DFT results

crystal & symmetry & case & method & remark & result \\
\hline
monoclinic ordered PtS$_{0.25}$Se$_{0.75}$Te & Pm, no. 6 & neutral selenium vacancy defect (site 2 of 3), calculated in a cell of 24 atoms & r2SCAN+rVV10 & - & average nearest-neighbor outward relaxation at the defect site 0.020 Å; maximum atomic displacement in the host lattice 0.109 Å \\
tetragonal BaFeMnP$_{2}$ & I$\bar{4}$m2, no. 119 & sulfur-for-phosphorus substitution, substituted fraction x = 1/10 & PBEsol+DMFT & - & highest long-lived on-site d-electron moment in the paramagnetic (PM) phase 0.896 Bohr magnetons; largest instantaneous d-shell magnetic moment 2.120 Bohr magnetons \\
monoclinic AgGaHgS$_{2}$Se$_{2}$Zn & Cm, no. 8 & - & BEEF-vdW & - & ω$_{max}$(Γ) of the simulation cell 330.9 cm⁻¹; E$_{mix}$ (ref. AgHg$_{2}$GaS$_{2}$Se$_{2}$ and AgZn$_{2}$GaS$_{2}$Se$_{2}$, both Cm) 8.263 meV per atom \\
tetragonal AlPt$_{3}$ & P4/mbm, no. 127 & arsenic-for-aluminum substitution, substituted fraction x = 1/8 & r2SCAN+SOC & - & density of states N(E) averaged over approximately E$_{F}$ ± 0.4 eV 0.497 states/eV per atom \\
cubic Al$_{2}$NiRh & Fm$\bar{3}$m, no. 225 & - & PET-OMat-S (machine-learned potential) & - & formation energy -0.82 eV/atom \\
monoclinic ordered In$_{0.625}$Ga$_{0.375}$As & Pm, no. 6 & neutral gallium-on-indium antisite defect (site 2 of 5), 32-atom supercell, referenced to the pure elements & r2SCAN+rVV10 & - & formation energy -0.08 eV \\
tetragonal Ge$_{2}$SiTa & P$\bar{4}$m2, no. 115 & - & r²SCAN & doubtful: the cell and its end members may not have kept one structure & E$_{mix}$ (ref. SiGe and TaGe, both F$\bar{4}$3m) 171.7 meV per atom \\
orthorhombic NiPTa & Pnma, no. 62 & (010) face, 3.6-Å-thick slab & HSE06 & - & vacuum work function 4.53 eV \\
monoclinic Al$_{4}$TaTi$_{3}$ & C2/m, no. 12 & gallium-for-aluminum substitution (site 1 of 2), substituted fraction x = 1/16 & rev-vdW-DF2 & - & density of states N(E) averaged over approximately E$_{F}$ ± 0.4 eV 0.760 states/eV per atom \\
Ru4Ir & R-3m & - & r²SCAN & - & cell parameter a 2.683 Å; c-axis length 32.90 Å \\
Ga7AlTe4Se4 & P3m1 & neutral Se-on-Ga antisite (site 6 of 7), 48-atom cell, from the pure elements & HSE06+D3(BJ) & doubtful: it includes the strain energy of another functional's geometry & formation energy 2.56 eV \\
tetragonal CuSb$_{2}$U & P4/nmm, no. 129 & (101) face, 11.7-Å-thick slab & PBEsol & - & specific surface energy 1.06 J/m^2 \\
wolframite-type GaO$_{4}$Ta & P2/c, no. 13 & yttrium-for-tantalum substitution, substituted fraction x = 1/4 & r²SCAN & doubtful & substitution energy 4.25 eV \\
tetragonal Cu$_{3}$SbTe$_{4}$ & I$\bar{4}$2m, no. 121 & silver-for-copper substitution (site 2 of 2), substituted fraction x = 1/12 & rev-vdW-DF2 & - & density of states N(E) averaged over approximately E$_{F}$ ± 0.4 eV 0.426 states/eV per atom \\
γ-NOTa & - & lead-for-tantalum substitution (next to 4 N and 2 O), substituted fraction x = 1/16 & r2SCAN+rVV10 & - & substitution energy 8.62 eV \\
RuNi5 & Pmmn & (010) surface, 11.2 Å film & r2SCAN+rVV10 & - & density of states N(E) averaged over approximately E$_{F}$ ± 0.2 eV 0.942 states/eV per atom; spin polarisation of the electronic states near the Fermi level -51.66 %; highest spin magnetic moment among all atomic sites 1.525 Bohr magnetons \\